Cleavage on the (11-20) plane of Si3N4 (P63/m) (β-Si3N4-type structure, a cut that shares one atomic plane's atoms between the two sides, with N outermost on both sides) was studied in r2SCAN, where its longitudinal elastic constant normal to the plane equals 440 GPa. Within r2SCAN, cleavage fracture on (100) planes in MgAl₂O₄ (#227) (spinel structure, a corrugated cut whose sides interlock by 0.22 Å, with O outermost on both sides) is found to have a longitudinal elastic constant normal to the plane of 288 GPa.